DFT results

WC predicts that Ca3Ag2Zn2P4 (P-3m1) has a density of states within about 0.4 eV of the Fermi level of 0.100 states/eV per atom. HSE06 gives Co₂InGe₂ (C2/m) a density of states within about 0.4 eV of the Fermi level of 0.267 states/eV per atom. mBEEF predicts that RuCo2NiSi8 (P4/mmm) (remark: doubtful) has a density of states within about 0.4 eV of the Fermi level of 0.316 states/eV per atom. r²SCAN predicts that BaGaSi (P4/nmm) has a density of states within about 0.4 eV of the Fermi level of 0.409 states/eV per atom and a highest zone-centre vibration of the computed cell of 266.7 cm⁻¹.